Computed values

- MgGa2Te4 (I-42m), (101) surface, 5.4 Å film: HSE calculated electronic band gap 2.1 eV
- RuPtGa2 (P4/mmm), neutral Pt vacancy, 32-atom cell: GGA-PBEsol density of states within about 0.4 eV of the Fermi energy 0.339 states/eV per atom